First-principles data

With r2SCAN+rVV10, we obtain for a Cl atom (in ClMoO2; bonded to Mo) of the adsorbed product of the step O-H* + MoO2Cl2 → O-MoO2Cl* + HCl on (0001) face of hexagonal-phase La2O3 after hydroxylation, with OH at an areal density of 10.0 nm⁻² (surface coverage 0.83 nm⁻²) (remark: one of several forms of this termination; the surface is metastable, as it has a lower form; the product may have lower forms) a d_Cl-Mo of 2.47 angstrom and a height z (z = 0 at the top heavy atom of the adsorbate-free surface) of 1.9 angstrom.
Calculations on a Cl atom (bonded to Mo, and to Rh of the surface) of intact adsorbed MoO2Cl2 on bare Rh(111) (coverage 1.01 per nm²) with r2SCAN+rVV10 (remark: at best metastable, as a reacted form is lower) yield a d_Cl-Mo of 2.49 angstrom, a d(Cl–Rh_surf) of 2.37 angstrom and a height z (z = 0 at the top heavy atom of the adsorbate-free surface) of 2.3 angstrom.
With r2SCAN+rVV10, we obtain for a Cl atom (bonded to Mo; one of 4 alike) of intact adsorbed MoOCl4 on α-cristobalite SiO2(101) with 4.9 single silanols per nm² (coverage 0.61 per nm²) a d_Cl-Mo of 2.30 angstrom and a height z (z = 0 at the top heavy atom of the adsorbate-free surface) of 1.3 angstrom.
Calculations on a Cl atom (bonded to Mo) of intact adsorbed MoCl5 on bare Cu(111) surface (surface coverage 1.14 nm⁻²) with r2SCAN+rVV10 yield a d_Cl-Mo of 2.30 angstrom and a height z (z = 0 at the top heavy atom of the adsorbate-free surface) of 4.6 angstrom.